First-principles data

DFT (r2SCAN) run on Sc5GeS5 (space group C2/m, No. 12) finished: formation energy from the elements = -2.0 eV atom⁻¹
DFT (r2SCAN) run on LaCuOI2 (space group P21/m, No. 11), neutral copper vacancy (VCu) finished: M_tot(with vacancy) − M_tot(pristine) = 0.00 μB
DFT (r2SCAN) run on Nb2Au2C (space group P-3m1) finished: atomic volume = 16 A^3/atom
DFT (r2SCAN) run on Y3Co13B2 (space group P6/mmm) finished: formation energy from the elements = -0.2 eV atom⁻¹
DFT (r2SCAN) run on Ba2HfO4 (barium hafnium oxide) (space group I4/mmm, No. 139) (remark: without LO-TO splitting) finished: highest-frequency Γ mode without LO–TO splitting = 544 cm-1
DFT (r2SCAN) run on Lu-Ni-Au-Pb compound Lu4NiAu3Pb4 (space group P-43m, No. 215) finished: formation energy from the elements = -0.7 eV atom⁻¹
DFT (r2SCAN) run on Ta5Ge3 (tantalum germanide) (space group P4mm, No. 99) finished: average surface energy of the equilibrium crystal shape = 1.40 J m-2, fraction of the Wulff shape covered by the predominant {hkl} family = 52 %, flatness of the minimum-surface-energy crystal shape = 2.24, elongation ratio of the Wulff shape = 1, sphericity of the equilibrium crystal shape = 0.78, energy of formation of a 5 nm nanocrystal = 0.034 eV atom⁻¹
DFT (r2SCAN) run on TlInCl2 (thallium indium chloride) (space group P213, No. 198), (100)-oriented surface (remark: perhaps lowered by a distortion) finished: surface energy γ = 0.2 J m-2
DFT (r2SCAN) run on BaGeO3 (space group Cmcm, No. 63) finished: calculated density = 4.68 g/cm^3, ΔE vs. competing phases = -32 meV per atom, cohesive energy per atom = 5.39 eV atom⁻¹ [measured: BaGeO3 (hexagonal): density 4.73 g/cm³]
DFT (r2SCAN) run on Ni2Pd4GaSi5 (nickel palladium gallium silicide) (space group Pmn21, No. 31) finished: formation energy from the elements = -0.5 eV atom⁻¹
DFT (r2SCAN) run on Cs3TiS3 (cesium titanium sulfide) (space group Cmce, No. 64), (100)-oriented surface finished: IP = 1.3 eV
r²SCAN+rVV10 run on CsTh2Sb3 (cesium thorium antimonide) (space group P-3m1, No. 164) finished: calculated density = 6.89 g/cm^3, ΔE vs. competing phases = 49 meV per atom, cohesive energy per atom = 4.59 eV atom⁻¹
r²SCAN+rVV10 run on BiZr4Te3 (bismuth zirconium telluride) (space group Pmmn, No. 59) finished: calculated density = 7.72 g/cm^3, ΔE vs. competing phases = 31 meV per atom, cohesive energy per atom = 5.15 eV atom⁻¹, N(EF) = 0.59 per eV per atom
r²SCAN+rVV10 run on LiPaO3 (lithium protactinium oxide) (space group Cmcm, No. 63) finished: atomic volume = 11 A^3/atom
r²SCAN+rVV10 run on Bi2V2WMoO14 (space group P-1, No. 2) finished: bulk modulus B = 67 GPa
DFT (r2SCAN) run on LiSr3GaAs2S2 (space group P2/m, No. 10), neutral sulfur vacancy (VS) finished: M_tot(with vacancy) − M_tot(pristine) = 0.00 μB
DFT (r2SCAN) run on layered hexagonal ScN finished: formation energy from the elements = -2.1 eV atom⁻¹ [measured: ScN (Fm-3m): formation enthalpy -1.474 eV/atom (single crystal, 298 K)]
DFT (r2SCAN) run on Ta2WB2 (tantalum tungsten boride) (space group P4/mbm, No. 127), (201)-oriented surface finished: surface energy γ = 3.4 J m-2
DFT (r2SCAN) run on Er6RuPd2 (space group P-62m), (11-20) surface finished: surface energy γ = 1.1 J m-2
DFT (r2SCAN) run on HfTa2AlB4 (hafnium tantalum aluminum boride) (space group P63/mmc, No. 194) finished: net spin moment = 0.0 μB/atom
DFT (r2SCAN) run on TiGeSb(113) (space group P4/nmm, No. 129) finished: surface energy γ = 1.1 J m-2
the study of doping limits (r²SCAN+rVV10, against HSE06's band edges) run on WMoSe2S2 (space group P-6m2, No. 187) finished: p-type pinning level E_pin − E_VBM = -1.89 eV, n-type doping limit below the CBM = -1.29 eV
DD-r²SCANH with spin-orbit coupling run on ZnBe2Se3 (zinc beryllium selenide) (space group Cc, No. 9) finished: calculated energy gap = 3.9 eV
DFT (r2SCAN) run on NaScTi6N8 (sodium scandium titanium nitride) (space group Fm-3m, No. 225) finished: modulus of rigidity = 198 GPa, Young's modulus E = 474 GPa
hybrid DFT (HSE06) run on SrNiO3 (strontium nickel oxide) (space group Pnma, No. 62) finished: calculated energy gap = 3.2 eV
DFT (r2SCAN) run on Ta2NbAu4 (space group I4/mmm), (001) surface, slab: large finished: energy of hydrogen adsorption with the regularized-restored SCAN (r²SCAN) functional = 0.20 eV, energy of chlorine adsorption with the regularized-restored SCAN (r²SCAN) functional = -0.80 eV, difference in adsorption energies (H minus Cl) at the r²SCAN level = 0.99 eV
DFT (r2SCAN) run on Sc17Ti4Ta4C21 (scandium titanium tantalum carbide) (space group P-1, No. 2) (remark: the magnetic order is undecided) finished: largest site-resolved magnetic moment = 0.07 μB, modulus of the electron spin polarization P(EF) = 93 %
DFT (r2SCAN) run on MgHfAs2 (magnesium hafnium arsenide) (space group R-3m, No. 166), hydrogen interstitial defect (H_i) finished: single-atom hydrogen binding energy in the host = -1.09 eV, ΔV_rel(H_i) = 3.5 Å^3, change in total cell magnetisation on addition of one hydrogen atom = 0.00 μB
hybrid DFT (HSE06) run on AgTa3S6 (space group P321) finished: calculated energy gap = 0.0 eV
r²SCAN+rVV10 run on Na3PoF (space group Pm-3m, No. 221) finished: calculated density = 4.69 g/cm^3, ΔE vs. competing phases = -8 meV per atom, cohesive energy per atom = 3.11 eV atom⁻¹
DFT (r2SCAN) run on Ge2IrO6 (space group Cmmm) finished: net spin moment = 0.0 μB/atom
DFT (r2SCAN) run on BaCo2Si2 (barium cobalt silicide) (space group P21/c, No. 14) finished: calculated density = 5.73 g/cm^3, ΔE vs. competing phases = 49 meV per atom, cohesive energy per atom = 4.55 eV atom⁻¹, N(EF) = 0.44 per eV per atom